DFT results

triclinic C₁₆H₁₀BrF₃N₂O in P1̄ | r2SCAN+rVV10 | quadrupole coupling size (Br) 549 MHz | highest NQR line (Br) 275 MHz
monoclinic CuNiV₄O₁₂ in C2 | r2SCAN+U | elastic constant (C46) -8.0 GPa
rhombohedral Ca₃YAl₈ in R3m | r2SCAN | bulk modulus 67 GPa
monoclinic Ca₃Y₂UN₆ in C2/m | r2SCAN | mean Bader basin volume (Ca) 12.4 Å³ | mean Bader basin volume (Y) 13.0 Å³ | mean Bader basin volume (U) 15.2 Å³ | mean Bader basin volume (N) 16.5 Å³
orthorhombic ZrOF₂ in Pnna | r2SCAN with spin–orbit coupling | valence spin splitting 0.00 meV | valence spin splitting coefficient α 0.00 eV Å | conduction spin splitting 0.00 meV | conduction spin splitting coefficient α 0.00 eV Å
CaZnIn4 in Cmcm | r2SCAN | field gradient Vzz (Ca) 0.42 ×10²¹ V/m² | field gradient's asymmetry (Ca) 0.87 | quadrupole coupling size (Ca) 0.414 MHz | highest NQR line (Ca) 0.081 MHz
orthorhombic AuSbO₄ in Cmmm | r2SCAN+rVV10 | electrons per atom (filled shells, Au 5d) 8.7 | band centre from the valence band top (filled shells, Au 5d) -3.68 eV | electrons per atom (filled shells, Sb 5s) 0.7 | band centre from the valence band top (filled shells, Sb 5s) -8.54 eV | electrons per atom (filled shells, Sb 5p) 1.1 | band centre from the valence band top (filled shells, Sb 5p) -4.97 eV
monoclinic Eu(NH₃)₂Br₂ in C2/m | HSE06 | theoretical band gap 2.79 eV